compound	system	functional	remark	result
reaction RhO(Cp)* → RhO* + (Cp)* on Rh(100)	-	rev-vdW-DF2	this method puts whole depositions too far uphill; a bond is so stretched that an adsorbate may be little more than its pieces	energy of reaction with all species adsorbed separately -0.25 eV
GeSe (amorphous)	reaction Ge-Se + H2O → Ge-OH + H-Se of one molecule with one Ge-Se bond, minimum over the sampled bonds of this type	PBE0-D3(BJ) on r2SCAN+rVV10 geometries	the same calculation in r2SCAN+rVV10 missed its lab check on reaction energies; a learned potential made the glass	energy of reaction from the separated gas molecule and glass, negative when energetically favored 0.01 eV
Si(100)-2×1 with the dangling bond of every dimer atom saturated by one H	etch step (*Si)2(*SiH)SiH + H2O2(g) → (*Si)(*SiH)SiH(OH) + *Si(OH) (H2O2 breaking the Si-Si back bond; biaxially strained by -2%), cell area 1.14 nm²	HSE06-D3(BJ)//r2SCAN+rVV10	not checked against measurements	product energy minus the sum of the isolated reactant energies -3.83 eV
reaction Hf(N(CH3)2)4(NH2)* → Hf(N(CH3)2)3(NH2)* + N(CH3)2* on Hf/N-terminated HfN(100)	-	rev-vdW-DF2	this method puts whole depositions too far uphill	energy of reaction with all species adsorbed separately -0.40 eV
reaction Ni(Me-amd)* → Ni* + Me-amd* on Si-terminated NiSi2(111) precovered with 15.6 Ni per nm²	1.15 nm² cell, Me-amd: N,N'-dimethylacetamidinate	RPBE//rev-vdW-DF2	this method puts whole depositions too far uphill	energy of reaction with all species adsorbed separately 0.21 eV
dissociation of adsorbed HCOOH into adsorbed COOH and H on Mo(321) with 1.2 preadsorbed ethylbenzene molecules per nm²	1.67 nm² cell, PhEt: ethylbenzene	RPBE//rev-vdW-DF2	not checked against measurements	energy of reaction with all species adsorbed separately -0.62 eV
hydroxylated α-Al2O3(0001) surface with 15.3 nm⁻² of bridging OH	reaction O-H* + O-Al(acac)2* → (O)2Al(acac)* + Hacac (later ligand exchange; following O-H* + Al(acac)3 → O-Al(acac)2* + Hacac; the grafted Al is bonded to one O and two OH of the surface), cell area 1.37 nm²	r2SCAN+rVV10	not checked against measurements	reaction energy ΔE with the products at infinite separation 1.90 eV; ΔE_rxn to the separated products at the best site found 1.13 eV; reaction energy to the bound products, pre-desorption 0.44 eV; desorption energy of the gaseous byproduct 1.46 eV
Si36O75H6 model of amorphous SiO2 with a 1:6 OH-to-Si ratio	reaction Si-OH + CH3OH → Si-OCH3 + H2O of one molecule with one Si-OH bond, at one typical 1.61 Å bond of the attacked SiO4 unit, leaving O attached to 1 H and 1 Si, its other bond at 122° to this one	rev-vdW-DF2 on r2SCAN+rVV10 geometries	the same calculation in r2SCAN+rVV10 missed its lab check on reaction energies; the glass is a bond-switching model	overall reaction energy from the separated molecule and glass to the reacted glass and gaseous by-product (negative if exothermic) 0.11 eV
chlorine-passivated Si0.5Ge0.5(100)-2×1 surface with a single Cl bonded to every dimer atom	etch step (*Ge)GeCl3 + *Si-Cl → *Ge-*Si + GeCl4(g), where the two that stay were already bonded before the step (GeCl4 leaving, with a neighbour's Cl; once the site has reacted with 2 HCl), initial-state bond distances at the Ge site: 2.15, 2.15 and 2.16 Å to Cl, 2.49 Å to another Ge, with the 2.49 Å bond breaking, surface cell of 1.22 nm²	HSE06-D3(BJ)//r2SCAN+rVV10	r2SCAN+rVV10 missed its lab check on desorption; includes the strain of a crowded layer; may include the relief of strain in an etched pit; one random arrangement of the alloy	reaction energy ΔE with the products at infinite separation 2.10 eV
clean Ge(001)-2×1	reaction InCl3(g) → InCl2* + Cl* (dissociative adsorption; the two halves go to neighbouring atoms of two dimers in one row) at whichever two nearby dimer atoms give the lowest path (bare Ge and bare Ge), 2.56 nm² cell	HSE06-D3(BJ)//r2SCAN+rVV10	not checked against measurements; a state with two lone dangling bonds may have a lower, spin-polarized form; other bonds change too	reaction energy with the separated reactants as the zero of energy, to the product -2.86 eV
Me-amd* + CH3CH2OH* → HMe-amd* + CH3CH2O* on the Co(0001) surface	HMe-amd: N,N'-dimethylacetamidine, Me-amd: N,N'-dimethylacetamidinate	rev-vdW-DF2	not checked against measurements	energy of reaction with all species adsorbed separately -0.44 eV
the reaction Al(CH3)3I* + Cu* → Al(CH3)2I* + Cu(CH3)* on Al/Cu-terminated η2-CuAl(001) (axes b < c < a)	-	rev-vdW-DF2	this method puts whole depositions too far uphill	energy of reaction with all species adsorbed separately -0.86 eV
Al3O3N (amorphous)	reaction Al-O + NH3 → Al-NH2 + H-O of one molecule with one Al-O bond, averaged over 3 representative bonds	PBE0-D3(BJ) on r2SCAN+rVV10 geometries	the same calculation in r2SCAN+rVV10 missed its lab check on reaction energies; a learned potential made the glass; the search is unsure in glasses with a metal; at some sites the attacked bond doesn't fully break; at some sites it includes a lasting rearrangement of the glass	energy of reaction from the separated gas molecule and glass, negative when energetically favored 2.10 eV
Ti(CH3)2(ads) → Ti(CH2)(CH3)(ads) + H(ads) on Ti5Si3(0001) with mixed Si/Ti termination	-	optB88-vdW//rev-vdW-DF2	this method puts whole depositions too far uphill; the program warned about an electronic state	energy of reaction with all species adsorbed separately -0.85 eV
CH3CH2CH2(ads) → CH3CHCH2(ads) + H(ads) on CoSi2(110) with mixed Co/Si termination	-	r2SCAN+rVV10//rev-vdW-DF2	not checked against measurements	energy of reaction with all species adsorbed separately -0.18 eV
hydrogenated a-Si containing 10 atomic percent hydrogen (represented by H12Si108)	reaction Si-H + HCl → Si-Cl + H2 of one molecule with one Si-H bond, at one representative 1.5 Å bond, attacked Si with bond lengths Si–H 1.50 Å and Si–Si 2.38, 2.39 and 2.41 Å, leaving H bonded to 1 Si	rev-vdW-DF2 on r2SCAN+rVV10 geometries	the same calculation in r2SCAN+rVV10 missed its lab check on reaction energies; a learned potential made the glass; some cells of the glass have a lower form	overall reaction energy from the separated molecule and glass to the reacted glass and gaseous by-product (negative if exothermic) -0.34 eV
PSG with a 1:8 P:Si atomic ratio (modeled as Si32P4O74)	reaction P-O + CH3OH → P-OCH3 + H-O of one molecule with one P-O bond, minimum over the sampled bonds of this type	rev-vdW-DF2 on r2SCAN+rVV10 geometries	the same calculation in r2SCAN+rVV10 missed its lab check on reaction energies; the glass is a bond-switching model	energy of reaction from the separated gas molecule and glass, negative when energetically favored -0.74 eV
AlCl2I* → AlCl2* + I* over the clean Al-terminated D023-ZrAl3(110) surface	-	optB88-vdW//rev-vdW-DF2	this method puts whole depositions too far uphill	energy of reaction with all species adsorbed separately -0.12 eV
bare germanium (001) wafer surface, 2×1 reconstructed	reaction In (second layer) + Ge (top layer) → In (top layer) + Ge (second layer) (direct exchange between the top two layers; the two bonded atoms swap places directly, with no adatom or vacancy to help), 2.56 nm² supercell	HSE06-D3(BJ)//r2SCAN+rVV10	not checked against measurements; the reference surface relaxed to a lower form	energy of reaction -0.48 eV; ΔE_rxn, product at the best site found -0.58 eV
H–I bond scission in HI* to give H* and I* on Si-terminated tetragonal MoSi2(112) in the presence of 14.5 preadsorbed O per nm²	supercell area of 1.24 nm²	rev-vdW-DF2	not checked against measurements; the surface itself rearranges; an adsorbed state may be short-lived; the layer rearranges into a lower form than its reference; the layer has a lower arrangement that the search missed; may include a further rebuilding of the surface	energy of reaction with all species adsorbed separately -2.40 eV
AlH–acetylacetonate bond scission, AlH(acac)* → AlH* + acac*, on the aluminum-terminated NiAl(100) surface	acac: acetylacetonate	r2SCAN+rVV10//rev-vdW-DF2	this method puts whole depositions too far uphill	energy of reaction with all species adsorbed separately -0.02 eV
reaction AlH(acac)* → Al(acac)* + H* on Al/Ru-terminated RuAl(110)	acac: acetylacetonate	RPBE//rev-vdW-DF2	this method puts whole depositions too far uphill	energy of reaction with all species adsorbed separately 0.17 eV
reaction Ni(dmap)2* → Ni(dmap)* + dmap* on Al-terminated Ni2Al3(10-11)	dmap: 1-dimethylamino-2-propoxide	RPBE//rev-vdW-DF2	this method puts whole depositions too far uphill	energy of reaction with all species adsorbed separately -1.13 eV
breakdown of Ir(CH2CHCH2)(CH2CHCH) already adsorbed on iridium (100) into Ir(CH2CHCH2)* and CH2CHCH*	-	optB88-vdW//rev-vdW-DF2	this method puts whole depositions too far uphill	energy of reaction with all species adsorbed separately -0.12 eV
Zr2Al2O7 (amorphous)	reaction Zr-O + HCl → Zr-Cl + H-O of one molecule with one Zr-O bond, minimum over the sampled bonds of this type	r2SCAN+rVV10	this method missed its lab check on reaction energies; a learned potential made the glass; the search is unsure in glasses with a metal; the attacked bond doesn't fully break	energy of reaction from the separated gas molecule and glass, negative when energetically favored -0.32 eV
H2O* dissociation to OH* + H* on C2H5/Ru(10-15) with 5.9 C2H5 species/nm²	supercell area of 1.35 nm²	r2SCAN+rVV10//rev-vdW-DF2	not checked against measurements; the layer rearranges into a lower form than its reference; the layer has a lower arrangement that the search missed; the search may have missed a lower arrangement of the layer	energy of reaction with all species adsorbed separately -0.78 eV
elementary step CH3NCH* → CH3N* + CH* over Al/Cu-terminated CuAl2(101) (θ phase)	-	rev-vdW-DF2	not checked against measurements	energy of reaction with all species adsorbed separately -0.20 eV
the reaction SiH2I2* → SiHI2* + H* on Si-terminated TaSi2(10-12) precovered with 11.8 Si per nm²	1.53 nm² cell	optB88-vdW//rev-vdW-DF2	not checked against measurements	energy of reaction with all species adsorbed separately -1.11 eV
otherwise clean germanium (001)-(2×1) surface	reaction CH3* + H* → CH4(g) (recombinative desorption) at neighbouring atoms of two dimers in one row (Ge-CH3 and Sn-H), 2.56 nm² supercell	rev-vdW-DF2//r2SCAN+rVV10	not checked against measurements	reaction energy with products at infinite separation -0.01 eV; E_rxn, adsorbed final state, no desorption 0.00 eV; desorption energy E_des (gaseous product) -0.01 eV
Si30C10O55H30 model of organosilicate glass (SiCOH) with a methyl-to-silicon ratio of 1:3	reaction Si-CH3 + CH3OH → Si-OCH3 + CH4 of one molecule with one Si-CH3 bond, one bond selected for low ETS, r = 1.84 Å, θ(Si–C–X) = 110°/111°/112°, nearest neighbors of attacked Si: 3 O and 1 C, of leaving C: 3 H and 1 Si	r2SCAN on r2SCAN+rVV10 geometries	the same calculation in r2SCAN+rVV10 missed its lab check on reaction energies; the glass is a bond-switching model	overall reaction energy from the separated molecule and glass to the reacted glass and gaseous by-product (negative if exothermic) -1.29 eV
amorphous TeO2	reaction Te-O + HF → Te-F + H-O of one molecule with one Te-O bond, mean over 3 typical bonds	r2SCAN+rVV10	this method missed its lab check on reaction energies; a learned potential made the glass; many such bonds gave no path; at some sites the attacked bond doesn't fully break	energy of reaction from the separated gas molecule and glass, negative when energetically favored 0.01 eV
GaN(000-1):H	reaction B(C2H5)3(g) + H* → B(C2H5)2* + C2H6(g) (exchange with a surface group; the molecule's C atom bonds to the surface group's H atom, and the rest of the molecule stays on the surface) at a surface N atom, three out of four top-layer atoms carry H, 1.05 nm² simulation cell	r2SCAN+rVV10	not checked against measurements	reaction energy from separated reactants to separated products -0.96 eV; ΔE_rxn from the separated reactants to the adsorbed products, prior to desorption -1.28 eV; desorption energy E_des (gaseous product) 0.32 eV